Simulation summary

crystal, case, functional, remark, result
polar orthorhombic (Pca21) Hf0.5Zr0.5O2 with Ce on 12.5% of the cation sites, "(111) film at +2% biaxial strain, one quasi-random Hf14Zr14Ce4O64 cell", LDA, not checked against measurements, "direction-averaged clamped-strain static permittivity 27.9; through-thickness static dielectric constant at fixed strain 26.4; mean electronic dielectric constant 5.66; static dielectric tensor component ε11 at fixed strain, with 1 along the long axis a 23.6; ε22^S (static) 29.8; static dielectric constant parallel to the polarization axis c at constant strain 30.4"
TiO2 in the rutile structure with Sc on 2 of the Ti sites and 1 O site left vacant in 8 formula units, "single-domain (001) film held at +2% biaxial strain, 0 K, fixed cell, most favorable configuration found, Imm2 (No. 44), ideal rutile coordinate system with a ≤ b", LDA, the same calculation in r2SCAN+rVV10 missed its lab check; undoped rutile TiO2 comes out much too soft, mean static dielectric constant ε0 43.3; static relative permittivity along the film normal 37.7; static dielectric tensor component εaa 46.1; static permittivity εb 46.1; static dielectric constant along c 37.7
"monoclinic ZrO2 of space group P21/c doped with Ga (3.12% of cation sites) and Sc (3.12% of cation sites), compensated by vacancies on 1.56% of O sites", "zero pressure, one Zr30GaScO63 SQS", PBEsol, -, "direction-averaged clamped-strain static permittivity 20.8; smallest principal static relative permittivity, strain-clamped 17.5; intermediate principal static dielectric constant (strain-clamped) 21.6; maximum principal value of the clamped static dielectric tensor (constant strain) 23.1"
"Er-doped m-ZrO2 (P21/c), 6.25 cat% Er, with 1.56% compensating O vacancies", "film constrained in plane to the (001) net of the polar phase, biaxially strained by +2%, own lowest-energy orientation, alloy modeled by one Zr30Er2O63 SQS", r2SCAN+rVV10, not checked against measurements, "direction-averaged clamped-strain static permittivity 19.2; static relative permittivity perpendicular to the film, strain fixed, long and twofold axes in-plane 21.4; mean electronic dielectric constant 4.77; smallest principal static relative permittivity, strain-clamped 16.5; intermediate principal static dielectric constant (strain-clamped) 19.5; maximum principal value of the clamped static dielectric tensor (constant strain) 21.5"
"Ce-doped t-ZrO2 (P42/nmc, 6.25% Ce on cation sites)", "film constrained in plane to the (111) net of the polar phase, biaxially strained by -3%, own lowest-energy orientation, alloy modeled by one Zr30Ce2O64 SQS", PBEsol, "the same calculation in r2SCAN+rVV10 missed its lab check; the tetragonal cell is distorted, and is tetragonal only on average", "direction-averaged clamped-strain static permittivity 28.8; static permittivity normal to the film at fixed strain, with its fourfold axis at about 55° to the film's normal 25.3; smallest principal static relative permittivity, strain-clamped 17.7; intermediate principal static dielectric constant (strain-clamped) 29.2; maximum principal value of the clamped static dielectric tensor (constant strain) 39.6"
Nd-doped tetragonal (P42/nmc) Hf0.5Zr0.5O2 with Nd on 18.8% of cation sites and compensating vacancies on 4.69% of O sites, "zero pressure, one Hf13Zr13Nd6O61 SQS", PBEsol, "the same calculation in r2SCAN+rVV10 missed its lab check; the tetragonal cell is distorted, and is tetragonal only on average; the cell is held, and may deform if free; nearer to cubic than to tetragonal", "direction-averaged clamped-strain static permittivity 30.0; smallest principal static relative permittivity, strain-clamped 27.1; intermediate principal static dielectric constant (strain-clamped) 29.0; maximum principal value of the clamped static dielectric tensor (constant strain) 33.9"
monoclinic (P21/c) HfO2 with Ca on 3.12% of the cation sites and compensating vacancies on 1.56% of the O sites, "clamped to the polar phase's (111) plane at +1% biaxial strain, in its own lowest orientation, one quasi-random Hf31CaO63 cell", LDA, not checked against measurements, "direction-averaged clamped-strain static permittivity 18.2; static relative permittivity perpendicular to the film plane, strain held fixed, long axis inclined about 55° and twofold axis about 55° to the normal, the normal within the obtuse monoclinic angle 19.5; mean electronic dielectric constant 5.10; smallest principal static relative permittivity, strain-clamped 15.9; intermediate principal static dielectric constant (strain-clamped) 18.7; maximum principal value of the clamped static dielectric tensor (constant strain) 19.9"
"Te-doped t-ZrO2 (P42/nmc, 12.5% Te on cation sites)", "zero pressure, one Zr28Te4O64 SQS", r2SCAN, "the same calculation in r2SCAN+rVV10 missed its lab check; the tetragonal cell is distorted, and is tetragonal only on average; the cell is held, and may deform if free", "direction-averaged clamped-strain static permittivity 48.7; smallest principal static relative permittivity, strain-clamped 21.3; intermediate principal static dielectric constant (strain-clamped) 56.4; maximum principal value of the clamped static dielectric tensor (constant strain) 68.6"
polar orthorhombic (Pca21) HfO2 with La on 6.25% of the cation sites and compensating vacancies on 1.56% of the O sites, "(001) film at -2% biaxial strain, one quasi-random Hf30La2O63 cell", PBEsol, not checked against measurements, "direction-averaged clamped-strain static permittivity 22.0; through-thickness static dielectric constant at fixed strain 23.7; mean electronic dielectric constant 5.14; static dielectric tensor component ε11 at fixed strain, with 1 along the long axis a 19.5; ε22^S (static) 22.8; static dielectric constant parallel to the polarization axis c at constant strain 23.7"
"Hf0.5Zr0.5O2 (polar orthorhombic, Pca2_1) co-doped with La on 6.25% and Ti on 3.12% of cation sites, with charge-compensating vacancies on 1.56% of the O sublattice", "zero pressure, one Zr15Hf14La2TiO63 SQS", r2SCAN+rVV10, -, "direction-averaged clamped-strain static permittivity 25.1; static dielectric tensor component ε11 at fixed strain, with 1 along the long axis a 21.9; ε22^S (static) 26.3; static dielectric constant parallel to the polarization axis c at constant strain 27.3"
Dy-doped tetragonal (P42/nmc) ZrO2 with Dy on 6.25% of cation sites and compensating vacancies on 1.56% of O sites, "zero pressure, one Zr30Dy2O63 SQS", r2SCAN+rVV10, this method missed its lab check, "direction-averaged clamped-strain static permittivity 41.2; smallest principal static relative permittivity, strain-clamped 20.9; intermediate principal static dielectric constant (strain-clamped) 50.9; maximum principal value of the clamped static dielectric tensor (constant strain) 51.8"
polar orthorhombic HfO2 (space group Pca2₁), "(001) film, biaxial in-plane strain of +3%", r2SCAN, not checked against measurements, "direction-averaged clamped-strain static permittivity 26.5; through-thickness static dielectric constant at fixed strain 26.8; mean electronic dielectric constant 4.68; static dielectric tensor component ε11 at fixed strain, with 1 along the long axis a 20.4; ε22^S (static) 32.2; static dielectric constant parallel to the polarization axis c at constant strain 26.8"
"HfO2:Mg (Pca2₁, 3.12% cation-site substitution, 1.56% of O sites vacant for charge balance)", "(001)-oriented film at -1% biaxial strain, single Hf31MgO63 special quasirandom structure", LDA, not checked against measurements, "direction-averaged clamped-strain static permittivity 20.2; through-thickness static dielectric constant at fixed strain 21.0; mean electronic dielectric constant 5.09; static dielectric tensor component ε11 at fixed strain, with 1 along the long axis a 18.1; ε22^S (static) 21.7; static dielectric constant parallel to the polarization axis c at constant strain 21.0"
"Hf0.5Zr0.5O2 (polar orthorhombic, Pca2_1) co-doped with La on 6.25% and Si on 3.12% of cation sites, with charge-compensating vacancies on 1.56% of the O sublattice", "zero pressure, one Zr15Hf14La2SiO63 SQS", HSE06, -, "direction-averaged clamped-strain static permittivity 24.4; static dielectric tensor component ε11 at fixed strain, with 1 along the long axis a 20.6; ε22^S (static) 25.9; static dielectric constant parallel to the polarization axis c at constant strain 26.8"
anatase TiO2 with 1 Ca for Ti and 1 O vacancy in 16 formula units, "lowest arrangement found, stress-free, space group P1, the ideal anatase cell's axes a ≤ b, single domain at 0 K and fixed strain", PBEsol, "the same calculation in r2SCAN+rVV10 missed its lab check; functionals give different space groups; the cell is polar, so this may be a frozen ferroelectric's response", mean static dielectric constant ε0 48.4; static dielectric tensor component εaa 62.9; static permittivity εb 55.8; static dielectric constant along c 26.6
TiO2 in the anatase structure, "(112) epilayer, biaxial strain +2%, SG C2/c, parent anatase axes, a ≤ b, single domain, T = 0 K, const. strain", PBEsol, the same calculation in r2SCAN+rVV10 missed its lab check, mean static dielectric constant ε0 57.9; static relative permittivity along the film normal 53.0; static dielectric tensor component εaa 71.1; static permittivity εb 71.1; static dielectric constant along c 31.5
polar orthorhombic (Pca21) Hf0.5Zr0.5O2 with Ti on 18.8% of the cation sites, "stress-free, one quasi-random Hf13Zr13Ti6O64 cell", r2SCAN+rVV10, -, "direction-averaged clamped-strain static permittivity 30.3; static dielectric tensor component ε11 at fixed strain, with 1 along the long axis a 24.0; ε22^S (static) 33.7; static dielectric constant parallel to the polarization axis c at constant strain 33.2"
"Te-doped t-Hf0.5Zr0.5O2 (P42/nmc, 3.12% Te on cation sites)", "zero pressure, one Zr16Hf15TeO64 SQS", LDA, the same calculation in r2SCAN+rVV10 missed its lab check; functionals disagree widely, "direction-averaged clamped-strain static permittivity 50.4; smallest principal static relative permittivity, strain-clamped 22.7; intermediate principal static dielectric constant (strain-clamped) 61.8; maximum principal value of the clamped static dielectric tensor (constant strain) 66.7"
perovskite cell of 8 SrTiO3 units with co-substitution of 1 Ti by Al and 1 O by F, "most stable configuration found, fully relaxed, P1 symmetry, pseudocubic a ≤ b ≤ c, clamped single-domain values at 0 K", PBEsol, "the same calculation in r2SCAN+rVV10 missed its lab check; a very soft mode makes the permittivity uncertain along one axis; the cell is polar, so this may be a frozen ferroelectric's response; its symmetry isn't settled; omits the quantum motion that keeps real SrTiO3 non-polar", mean static dielectric constant ε0 202; static dielectric tensor component εaa 253; static permittivity εb 242; static dielectric constant along c 113
"Ta,N-codoped polar orthorhombic ZrO2 (Pca2₁) with Ta on 12.5% of cation sites and N on 6.25% of anion sites", "zero pressure, one Zr28Ta4O60N4 SQS", PBEsol, -, "direction-averaged clamped-strain static permittivity 27.6; static dielectric tensor component ε11 at fixed strain, with 1 along the long axis a 23.6; ε22^S (static) 29.5; static dielectric constant parallel to the polarization axis c at constant strain 29.7"
"Hf0.5Zr0.5O2:La (Pca2₁, 6.25% cation-site substitution, 1.56% of O sites vacant for charge balance)", "(111)-oriented film at -2% biaxial strain, single Hf15Zr15La2O63 special quasirandom structure", r2SCAN+rVV10, not checked against measurements, "direction-averaged clamped-strain static permittivity 24.6; through-thickness static dielectric constant at fixed strain 28.0; mean electronic dielectric constant 4.87; static dielectric tensor component ε11 at fixed strain, with 1 along the long axis a 23.9; ε22^S (static) 23.8; static dielectric constant parallel to the polarization axis c at constant strain 26.0"
"Mg,W-codoped polar orthorhombic Hf0.5Zr0.5O2 (Pca2₁) with 3.12% Mg and 3.12% W on the cation sites", "zero pressure, one Hf15Zr15MgWO64 SQS", HSE06, -, "direction-averaged clamped-strain static permittivity 23.6; static dielectric tensor component ε11 at fixed strain, with 1 along the long axis a 20.2; ε22^S (static) 25.4; static dielectric constant parallel to the polarization axis c at constant strain 25.4"
"HfO2:Gd (Pca2₁, 6.25% cation-site substitution, 1.56% of O sites vacant for charge balance)", "(001)-oriented film at -3% biaxial strain, single Hf30Gd2O63 special quasirandom structure", r2SCAN+rVV10, not checked against measurements, "direction-averaged clamped-strain static permittivity 19.8; through-thickness static dielectric constant at fixed strain 22.1; mean electronic dielectric constant 4.72; static dielectric tensor component ε11 at fixed strain, with 1 along the long axis a 17.2; ε22^S (static) 20.0; static dielectric constant parallel to the polarization axis c at constant strain 22.1"
monoclinic (P21/c) ZrO2 with Ce on 12.5% of the cation sites, "clamped to the polar phase's (001) plane at -2% biaxial strain, in its own lowest orientation, one quasi-random Zr28Ce4O64 cell", r2SCAN+rVV10, not checked against measurements; the monoclinic phase is strongly distorted, "direction-averaged clamped-strain static permittivity 22.0; out-of-plane static permittivity at fixed strain, long axis along the film normal and twofold axis in plane 19.4; mean electronic dielectric constant 5.11; smallest principal static relative permittivity, strain-clamped 19.3; intermediate principal static dielectric constant (strain-clamped) 20.8; maximum principal value of the clamped static dielectric tensor (constant strain) 25.9"
"Hf0.5Zr0.5O2:Gd (Pca2₁, 6.25% cation-site substitution, 1.56% of O sites vacant for charge balance)", "(001)-oriented film at +2% biaxial strain, single Hf15Zr15Gd2O63 special quasirandom structure", PBEsol, not checked against measurements, "direction-averaged clamped-strain static permittivity 26.9; through-thickness static dielectric constant at fixed strain 27.8; mean electronic dielectric constant 5.25; static dielectric tensor component ε11 at fixed strain, with 1 along the long axis a 22.7; ε22^S (static) 30.3; static dielectric constant parallel to the polarization axis c at constant strain 27.8"
Zr-substituted Ruddlesden-Popper Sr2TiO4 (1 Zr on Ti sites per 4 f.u.), "stress-free, space group P4/m, the ideal Ruddlesden-Popper cell's axes a ≤ b, single domain at 0 K and fixed strain", r2SCAN+rVV10 with PBEsol's Born charges and ε∞, this method missed its lab check, mean static dielectric constant ε0 64.8; static dielectric tensor component εaa 87.9; static permittivity εb 87.9; static dielectric constant along c 18.6
monoclinic P21/c Hf0.5Zr0.5O2 doped with 6.25% Ge on the cation sites, "film constrained in plane to the (001) net of the polar phase, biaxially strained by -3%, own lowest-energy orientation, alloy modeled by one Hf15Zr15Ge2O64 SQS", r2SCAN+rVV10, not checked against measurements, "direction-averaged clamped-strain static permittivity 17.8; out-of-plane static permittivity at fixed strain, long axis along the film normal and twofold axis in plane 15.2; mean electronic dielectric constant 4.74; smallest principal static relative permittivity, strain-clamped 15.0; intermediate principal static dielectric constant (strain-clamped) 18.8; maximum principal value of the clamped static dielectric tensor (constant strain) 19.7"
t-Hf0.5Zr0.5O2 (space group P42/nmc) co-doped with 6.25% Y and 6.25% Gd on cation sites plus 3.12% compensating V_O per O site, "zero pressure, one Hf14Zr14Y2Gd2O62 SQS", PBEsol, "the same calculation in r2SCAN+rVV10 missed its lab check; the tetragonal cell is distorted, and is tetragonal only on average; nearer to cubic than to tetragonal", "direction-averaged clamped-strain static permittivity 31.6; smallest principal static relative permittivity, strain-clamped 27.3; intermediate principal static dielectric constant (strain-clamped) 32.6; maximum principal value of the clamped static dielectric tensor (constant strain) 35.1"
"La,Ta-codoped polar orthorhombic ZrO2 (Pca2₁) with 6.25% La and 6.25% Ta on the cation sites", "zero pressure, one Zr28La2Ta2O64 SQS", HSE06, -, "direction-averaged clamped-strain static permittivity 26.9; static dielectric tensor component ε11 at fixed strain, with 1 along the long axis a 22.2; ε22^S (static) 29.4; static dielectric constant parallel to the polarization axis c at constant strain 28.9"
polar orthorhombic ZrO2 (space group Pca2₁), "(111) film, biaxial in-plane strain of +2%", LDA, not checked against measurements, "direction-averaged clamped-strain static permittivity 26.9; through-thickness static dielectric constant at fixed strain 25.9; mean electronic dielectric constant 5.50; static dielectric tensor component ε11 at fixed strain, with 1 along the long axis a 22.5; ε22^S (static) 29.5; static dielectric constant parallel to the polarization axis c at constant strain 28.8"
"cerium-doped HfO2 in the polar Pca2_1 phase, Ce on 12.5% of cation sites", "zero pressure, one Hf28Ce4O64 SQS", PBEsol, -, "direction-averaged clamped-strain static permittivity 25.0; static dielectric tensor component ε11 at fixed strain, with 1 along the long axis a 22.1; ε22^S (static) 26.9; static dielectric constant parallel to the polarization axis c at constant strain 26.1"
tetragonal P42/nmc phase of HfO2 with Si on 3.12% of the cation sublattice and charge-uncompensated vacancies on 1.56% of the O sublattice, "zero pressure, one Hf31SiO63 SQS", PBEsol, "the same calculation in r2SCAN+rVV10 missed its lab check; the cell is held, and may deform if free; linear only in small fields; functionals disagree widely", "direction-averaged clamped-strain static permittivity 69.2; smallest principal static relative permittivity, strain-clamped 20.9; intermediate principal static dielectric constant (strain-clamped) 77.7; maximum principal value of the clamped static dielectric tensor (constant strain) 108.9"